First-principles data

CHCO on W(110) by rev-vdW-DF2 (remark: this method missed its lab check) → formation energy (against CH4(g), H2O(g) and H2(g)) 0.89 eV
Ir(CO)3 on Ir(211) by optB88-vdW//rev-vdW-DF2 (remark: the same calculation in rev-vdW-DF2 missed its lab check) → formation energy (against Ir(s), CH4(g), H2O(g) and H2(g)) 2.27 eV
CHOH surface species on an Al3Ti(110) slab with aluminum termination by RPBE//rev-vdW-DF2 (remark: the same calculation in rev-vdW-DF2 missed its lab check) → formation energy (against CH4(g), H2O(g) and H2(g)) 2.55 eV
CH2CHCHCH on Ru(10-15) by RPBE//rev-vdW-DF2 (remark: the same calculation in rev-vdW-DF2 missed its lab check) → formation energy (against CH4(g) and H2(g)) 4.23 eV
fluorine-on-oxygen substitutional defect in amorphous indium-gallium-zinc oxide (In:Ga:Zn molar ratio of 5:1:3), at an O site originally bonded to Ga at 1.79 Å, Zn at 1.88 Å, In at 2.10 Å, Fermi level at the conduction band minimum, against ½F2 and ½O2 by HSE (remark: a learned potential made the glass; not checked against measurements; one site in one model; in a larger cell the conduction band may take its electrons; includes a lasting rearrangement of the glass) → formation energy (charge -1) 0.97 eV
Mo(C2H4)F5 adsorbed on Mo(110) by rev-vdW-DF2 (remark: this method missed its lab check; some starts fell apart, so it may be short-lived) → formation energy (against Mo(s), CH4(g), HF(g) and H2(g)) -2.74 eV
molecular O2 at an interstitial site in a-Ga-Zn-O (Ga:Zn atomic ratio 1:5), at a site beside a void where it rests at charge 0 as a triplet O2 molecule, with O bonded to no metal, and O bonded to Zn at 2.47 Å, Fermi level at the conduction band minimum, against O2 gas by DD-PBE0 (remark: a learned potential made the glass; not checked against measurements, and a related check on crystals missed; without dispersion; one site in one model; includes a lasting rearrangement of the glass) → formation energy (charge -2) -1.79 eV
AlH(N(CH3)2) adsorbed on Al/Ir-terminated IrAl(110) by r²SCAN+rVV10//rev-vdW-DF2 (remark: the same calculation in rev-vdW-DF2 missed its lab check; a bond is so stretched that an adsorbate may be little more than its pieces) → formation energy (against Al(s), CH4(g), NH3(g) and H2(g)) -0.98 eV
SiN(C(CH3)(NCH(CH3)2))(CH(CH3)2) adsorbed on Ni-terminated δ-Ni2Si(100) (axes b < a < c) by rev-vdW-DF2 (remark: this method missed its lab check; the surface itself rearranges) → formation energy (against CH4(g), NH3(g), SiH4(g) and H2(g)) 4.10 eV
interstitial Cl in amorphous In-Ga-Zn-O with an In:Ga:Zn atomic ratio of 4:2:3, at a site where it rests at charge -1 as a chloride ion, with Cl bonded to Zn at 2.62 Å, In at 2.67 Å, Zn at 2.76 Å, In at 2.81 Å, In at 2.97 Å, Fermi level at the conduction band minimum, against ½Cl2 by HISS (remark: a learned potential made the glass; not checked against measurements; one site in one model) → formation energy (charge -1) -1.88 eV
interstitial Cl in amorphous In-Zn oxide (In:Zn = 1:3), at a site where it rests at charge -1 as a chloride ion, with Cl bonded to Zn at 2.42 Å, Zn at 2.48 Å, Zn at 2.49 Å, Zn at 2.65 Å, Fermi level at the conduction band minimum, against ½Cl2 by r²SCAN (remark: a learned potential made the glass; not checked against measurements; one site in one model) → formation energy (charge -1) -0.24 eV
V_O defect in the interface region of a-ZrO2 on a-Al2O3, 5.6 Å into the amorphous ZrO2 from interface 2, at a site bonded to 3 Zr, Fermi level at the VBM of amorphous ZrO2, against O2 molecules by HISS (remark: one site in one model; a nearby site is lower; a lower state of another sort isn't counted; not checked against measurements) → formation energy (charge +1) 2.10 eV